Computed values

Calculations on a (111) slab of cuprite (Cu$_2$O) (4.9-Å-thick slab) with PBE yield an electron affinity of 4.45 eV. When Cu2O (cuprite, Pn-3m) is measured, the electron affinity is 3.1 eV (300 K, approximate). Calculations on a (010) slab of hafnium zirconium oxide (HfZrO$_4$) (space group Pc, no. 7) (5.0-Å-thick slab) with HSE06@PBE yield an electron affinity of 3.22 eV. With optB86b-vdW, we obtain for a sheet of Bi2OS2 (space group P4/nmm) (2 layers) an electron affinity of 4.55 eV. Calculations on a sheet of BiTeCl (space group P63mc) (2 layers) with RPBE+D3 (remark: doubtful) yield an electron affinity of 5.69 eV. With PBEsol, we obtain for the (010) surface of Y2HfGeO7 (space group Cm) (4.6 Å film) an electron affinity of 1.74 eV. Calculations on the (110) surface of zinc-blende BP (space group F-43m) (11.3 Å film) with SCAN yield an electron affinity of 5.28 eV. Calculations on a (010) slab of AlGa$_2$PAs$_2$ (space group Imm2, no. 44) (5.9-Å-thick slab) with PBEsol+D3 yield an electron affinity of 5.11 eV. With PBEsol+D3(BJ), we obtain for a (110) slab of zinc blende GaN (space group F$\bar{4}$3m, no. 216) (9.5-Å-thick slab) an electron affinity of 4.19 eV. Measurements on GaN (P63mc) find an electron affinity of 4.1 eV. With r2SCAN, we obtain for a (100) slab of AlBP$_2$ (space group C2/m, no. 12) (5.9-Å-thick slab) an electron affinity of 4.83 eV. With r2SCAN, we obtain for a two-dimensional (2D) nanosheet of As$_4$S$_3$Se$_3$ (remark: doubtful) an electron affinity of 4.41 eV. With PBEsol, we obtain for S$_{I}$ in a sheet of cadmium iodide (CdI$_2$) (+1% in-plane biaxial strain, 7.14% S doping) an electron affinity of 6.16 eV. With PBE, we obtain for a (100) slab of Si$_3$CGe$_2$ (space group I$\bar{4}$m2, no. 119) (3.6-Å-thick slab) an electron affinity of 4.25 eV. With PBE, we obtain for the (100) surface of monoclinic AlGaO3 (space group C2/m) (5.2 Å film) an electron affinity of 4.39 eV. Calculations on a (10$\bar{1}$0) slab of 2H-Si (hydrogen-terminated film, 13.3 Å thick) with PBE yield an electron affinity of 3.82 eV. With PBEsol, we obtain for a (11$\bar{2}$0) slab of cadmium zinc sulfide (CdZn$_4$S$_5$) (space group R3m, no. 160) (7.7-Å-thick slab) an electron affinity of 3.80 eV. With LDA, we obtain for the (110) surface of Sc2InGaN4 (space group P4/mmm) (9.0 Å film) an electron affinity of 4.17 eV. With PBE+D3(BJ), we obtain for a film with its surfaces parallel to the (10$\bar{1}$0) planes of barium chloride (BaCl$_2$) (film thickness ~14 Å) an electron affinity of 2.20 eV. Calculations on a (010) slab of SnGeO$_4$ (space group Cmmm, no. 65) (9.8-Å-thick slab) with LDA yield an electron affinity of 6.60 eV. With PBEsol, we obtain for a (001) slab of NaAsF$_6$ (space group Fm$\bar{3}$m, no. 225) (4.0-Å-thick slab) an electron affinity of 4.01 eV. Calculations on a two-dimensional (2D) nanosheet of SnSb$_2$Te$_4$ (space group R$\bar{3}$m, no. 166) (thickness of 2 layers) with r2SCAN+rVV10 yield an electron affinity of 4.38 eV. With PBEsol, we obtain for the (110) surface of HfSiO4 (space group I41/amd) (4.7 Å film) an electron affinity of 3.89 eV. Calculations on a (010) slab of gallium aluminum phosphide (Ga$_4$AlP$_5$) (space group Imm2, no. 44) (9.7-Å-thick slab) with LDA yield an electron affinity of 4.63 eV. Calculations on the (11-20) surface of CdZnSe2 (space group P3m1) (6.2 Å film) with PBE yield an electron affinity of 3.86 eV. With PBEsol, we obtain for a sheet of BiSb3Se2Te3S (remark: doubtful) an electron affinity of 4.45 eV.